Simulation summary

crystal	case	functional	remark	result
the reaction H2O* → OH* + H* on Mo(110) precovered with 6.2 I per nm²	1.12 nm² cell	harmonic transition-state theory on RPBE//rev-vdW-DF2	any barrier to entering the layer is left out	common logarithm of the reaction probability per surface collision from the gas phase at 300 °C, layer blocking not included -9.2
reaction Ir(MeCp)(cod)* → Ir(cod)* + (MeCp)* on Ir(211) precovered with 7.7 CO per nm²	1.82 nm² cell, cod: 1,5-cyclooctadiene	harmonic transition-state theory on RPBE//rev-vdW-DF2	no saddle, and the path may rise further; may be too fast, as any rise to the separated fragments isn't counted	common logarithm of the reaction probability per surface collision from the gas phase at 300 °C, layer blocking not included -55.5
elementary step SiH(CH3)3* ⟶ Si(CH3)3* + H* on a Ru(0001) surface precovered with hexafluoroacetylacetonate at 1.3 nm⁻²	1.59 nm² cell, hfac: hexafluoroacetylacetonate	harmonic transition-state theory on RPBE//rev-vdW-DF2	any barrier to entering the layer is left out; no saddle was found on the path; may be too fast, as any rise to the separated fragments isn't counted	common logarithm of the reaction probability per surface collision from the gas phase at 300 °C, layer blocking not included -4.7
the reaction BH2OC(CH3)(CHC(CH3)(O))* → BHOC(CH3)(CHC(CH3)(O))* + H* on Rh(100)	-	harmonic transition-state theory on optB88-vdW//rev-vdW-DF2	the same calculation in rev-vdW-DF2 missed its lab check on barriers	log10 γ at 300 °C, γ = reaction probability per gas-surface collision 0.0